Simulation summary

compound & space group & theory & result \\
\hline
Mg₈MoSn₇Sb₁₅Te & P1, #1 & r2SCAN+rVV10 & largest atomic moment 2.03 μB; magnetisation 0.00 T; lead of parallel spins over the best other order -1 meV per magnetic atom \\
KLaO & P4/nmm, #129 & r2SCAN meta-GGA & largest atomic moment 0.07 μB; magnetisation 0.05 T; size of the spin polarisation at Fermi level 26 % \\